DFT results

When Tl2Nb2O7 [Ima2] is calculated with r2SCAN with the gap of HSE06, with independent particles, the film extinction coefficient at 248 nm is 1.40 and the thin-film refractive index (n) at λ = 248 nm is 3.07.
When rubidium indium telluride (RbInTe2) [#140] is calculated with r2SCAN+rVV10 with the gap of HSE06, with independent particles, the film extinction coefficient at 248 nm is 1.34 and the thin-film refractive index (n) at λ = 248 nm is 2.83.
When copper platinum oxide (CuPtO3) [#12] is calculated with r2SCAN+U with the gap of HSE06, with independent particles, the film extinction coefficient at 248 nm is 1.23 and the thin-film refractive index (n) at λ = 248 nm is 2.96.